[r²SCAN] C2 K2 Pt1 (space group P3̄m1), uniaxially strained by +1% along [112̄0] (remark: doubtful): hole conductivity effective mass (directional harmonic mean) = 0.475 mₑ
[rev-vdW-DF2] S2 Se4 Sn2 Zr1 (space group P3m1): theoretical density = 5.281 g cm⁻³, ⟨d_NN⟩ = 2.679 Å, unit-cell parameter a = 3.773 Å, c-axis lattice parameter = 18.08 Å, mean distance between the zirconium site and the 6 closest atoms = 2.698 Å
[DFT-LDA] In5 N8 Y3 (space group Cmm2), ε_biax = -1.2% in the (001) plane: calculated direct band gap = 1.306 eV
[PET-OMat-S (machine-learned potential)] silicon carbide (SiC) (space group P6₃/mmc): energy per atom referenced to the Cm structure = 37.55 meV per atom